Simulation summary

compound & space group & case & functional & remark & result \\
\hline
Sn3Ca4As5 & Cm, #8 & - & BEEF-vdW & - & atomic volume 25.9 Å3/atom \\
FePt2Mn & C2/m & - & MACE-MPA-0 (machine-learned potential) & - & highest Γ-point phonon frequency of the simulation cell 236.6 cm^-1 \\
AuAgBr6 & R-3 & - & HSE06 & - & formation enthalpy -0.09 eV/atom \\
CuNiRhZr & Pmmm, #47 & - & MACE-MPA-0 (machine-learned potential) & - & lowest ω_opt(Γ) (< 0 if imaginary) 134.0 cm^-1 \\
ZrLiRb2OF5 & I4mm, #107 & - & PBEsol & - & formation enthalpy -3.15 eV/atom \\
InAlN2 & P-4m2, #115 & +2% uniaxial strain parallel to [100] & r2SCAN & without LO-TO splitting & maximum zone-center phonon frequency (no LO-TO splitting) 634 cm^-1 \\
InGa2AsS3 & Cm, #8 & - & r2SCAN+rVV10 & - & harmonic mean of the directional hole effective masses 0.737 m_0 \\
TiLaO & P4/nmm, #129 & - & BLYP & - & electronic DOS in a window of about ±0.2 eV centered on the Fermi energy 1.338 states/eV per atom; spin polarisation in the vicinity of the Fermi level -20.28 %; maximum site-projected spin moment 0.318 μB \\
YCsTe2 & P-3m1, #164 & - & PBEsol & - & electron effective mass 0.44 m_0 \\
AgSO4 & P-1, #2 & +1.5% (010) biaxial strain & WC & - & theoretical band gap E_g 0.00 eV \\
Ca3Zn3BiAs2H3 & R3 & - & HSE06 & - & theoretical band gap E_g 1.77 eV \\
Heusler SnCo2Nb & - & - & r2SCAN & - & lowest ω_opt(Γ) (< 0 if imaginary) 180.0 cm^-1 \\
VTi4ZrN6 & R3, #146 & - & PET-OMat-S (machine-learned potential) & - & bulk elastic modulus 250 GPa \\
PF3 & Ama2, #40 & under an applied pressure of 0.5 GPa & DD-RSH-CAM & - & theoretical band gap E_g 10.81 eV \\
Ga2Li2Se3S & C2, #5 & - & TASK & - & theoretical band gap E_g 3.85 eV \\
AlSeCl & P-1 & - & HSE06+BSE & - & E_B of the lowest-lying direct exciton 0.819 eV; 589 nm refractive index with excitonic contributions included 2.127 \\